MoB$_{4}$ (110) surface in Immm, orthorhombic, 15.2 Å thick film by r²SCAN => specific surface energy 2.1 J/m^2
IrO2 in P42/mnm, Fe substituting for Ir, 1 in 8 by r²SCAN (remark: doubtful) => total magnetization of the cell 3.369 μ_B, largest atomic spin magnetic moment 3.757 μ_B